CuTlSe (P4/nmm) by r2SCAN meta-GGA (remark: without LO-TO splitting) → highest phonon wavenumber at q = 0 (without LO–TO splitting) 165 1/cm
ZnTl₂F₄ (I4/mmm) by HSE06 hybrid DFT (remark: without LO-TO splitting) → highest phonon wavenumber at q = 0 (without LO–TO splitting) 363 1/cm
LiScC₂N₄ (C2/m) by r²SCAN+D4 (remark: without LO-TO splitting) → highest phonon wavenumber at q = 0 (without LO–TO splitting) 2103 1/cm
SrIn2O4 (Fd-3m) by HSE06 hybrid DFT (remark: without LO-TO splitting) → highest phonon wavenumber at q = 0 (without LO–TO splitting) 606 1/cm
Na2BaMg(CO3)2F2 (P-3m1) by HSE06 hybrid DFT (remark: without LO-TO splitting) → highest phonon wavenumber at q = 0 (without LO–TO splitting) 1520 1/cm
Cu₃Ag₅S₄ (R-3m) by r2SCAN meta-GGA (remark: without LO-TO splitting) → highest phonon wavenumber at q = 0 (without LO–TO splitting) 394 1/cm
Ag₂Sr₅O₈ (I4/mmm) by r2SCAN meta-GGA (remark: without LO-TO splitting) → highest phonon wavenumber at q = 0 (without LO–TO splitting) 556 1/cm
ZrCe₂O₆ (P-3m1) by r2SCAN meta-GGA (remark: without LO-TO splitting) → highest phonon wavenumber at q = 0 (without LO–TO splitting) 569 1/cm
SrPb2F6 (I4/mmm) by r2SCAN meta-GGA (remark: without LO-TO splitting) → highest phonon wavenumber at q = 0 (without LO–TO splitting) 343 1/cm
NaNbO₃ (sodium metaniobate) (R3c) by r2SCAN meta-GGA (remark: without LO-TO splitting) → highest phonon wavenumber at q = 0 (without LO–TO splitting) 916 1/cm
Sr2ICl3 (Pn-3m) by r²SCAN+rVV10 (remark: without LO-TO splitting) → highest phonon wavenumber at q = 0 (without LO–TO splitting) 179 1/cm
InZn₂AgS₄ (I-42m) by r2SCAN meta-GGA (remark: without LO-TO splitting) → highest phonon wavenumber at q = 0 (without LO–TO splitting) 335 1/cm
KAg2SbS4 (I-42m) by r2SCAN meta-GGA (remark: without LO-TO splitting) → highest phonon wavenumber at q = 0 (without LO–TO splitting) 373 1/cm
TlBC4N4 (I-4m2) by r2SCAN meta-GGA (remark: without LO-TO splitting) → highest phonon wavenumber at q = 0 (without LO–TO splitting) 2299 1/cm
Ta₂O₇Te (C2) by r²SCAN+D4 (remark: without LO-TO splitting) → highest phonon wavenumber at q = 0 (without LO–TO splitting) 955 1/cm
WNbLiO₆ (R3) by r2SCAN meta-GGA (remark: without LO-TO splitting) → highest phonon wavenumber at q = 0 (without LO–TO splitting) 977 1/cm